DD-PBE0 on r2SCAN geometries predicts that an extra Mo atom in amorphous Ga2O3 (charge +4, Fermi level at mid-gap, mean over cells' lowest sites) (remark: not checked against measurements; a learned potential made the glass) has a solution energy relative to an isolated Mo atom of -8.50 eV.